Computed values

| crystal | symmetry | functional | mean distance from the Cs site to its 8 nearest neighbours [Å] |
|---|---|---|---|
| CsCN5O2 | Cc | HSE06 hybrid DFT | 3.300 |